[hybrid DFT (HSE06)] anti-Ruddlesden-Popper Ca4Sb2O (I4/mmm, #139), O_Sb: transition level ε(+/0) measured from the VBM = 1.46 eV, transition level ε(+/0) measured down from the CBM = 0.08 eV, transition level ε(0/-) measured from the VBM = 1.49 eV, transition level ε(0/-) measured down from the CBM = 0.05 eV
[DD-RSH-CAM] La1 P1 S4 (I41/acd, #142), Mg_La, site 8a at 0 0.25 0.38 (remark: further charges may be stable): transition level ε(+/-) measured from the VBM = 1.12 eV, transition level ε(+/-) measured down from the CBM = 2.98 eV
[hybrid DFT (HSE06)] Cu6 Nb1 Te8 V1 (P-42m, #111), F_Te, site 4n at 0.25 0.25 0.37: transition level ε(0/-) measured from the VBM = 0.57 eV, transition level ε(0/-) measured down from the CBM = 0.78 eV
[DD-RSH-CAM] O7 P2 Zr1 (Pnnm, #58), V_O, site 8h at 0.2 0.93 0.27 (remark: The perfect crystal gains by a distortion that a defect or a carrier set off in another calculation, so it is probably unstable at 0 K, and these numbers are for the undistorted form): transition level ε(2+/+) measured from the VBM = 3.44 eV, transition level ε(2+/+) measured down from the CBM = 5.58 eV, transition level ε(+/0) measured from the VBM = 4.44 eV, transition level ε(+/0) measured down from the CBM = 4.58 eV, transition level ε(0/-) measured from the VBM = 7.74 eV, transition level ε(0/-) measured down from the CBM = 1.28 eV
[hybrid DFT (HSE06)] Li1 O2 Sc1 (I41/amd, #141), V_O (remark: further charges may be stable): transition level ε(2+/+) measured from the VBM = 3.32 eV, transition level ε(2+/+) measured down from the CBM = 2.43 eV, transition level ε(+/0) measured from the VBM = 4.26 eV, transition level ε(+/0) measured down from the CBM = 1.50 eV
[DFT (r2SCAN)] 2H-WSe2, V_W–N_Se pair (remark: N_Se–v_W(0) is lower with its parts further apart; at or just beyond a band edge in HSE06): transition level ε(+/0) measured from the VBM = -0.21 eV
[r²SCAN with HSE06 band edges] Co1 S3 Sb1 (Pnma, #62), V_Co (remark: further charges may be stable): transition level ε(2+/0) measured from the VBM = 0.16 eV, transition level ε(2+/0) measured down from the CBM = 0.90 eV, transition level ε(0/-) measured from the VBM = 0.36 eV, transition level ε(0/-) measured down from the CBM = 0.70 eV, transition level ε(-/3-) measured from the VBM = 0.66 eV, transition level ε(-/3-) measured down from the CBM = 0.40 eV
[DD-RSH-CAM] Cu2BeSnSe4 (I-4), Cu vacancy, site 2a at 0 0 0: transition level ε(0/-) measured from the VBM = 0.06 eV, transition level ε(0/-) measured down from the CBM = 1.48 eV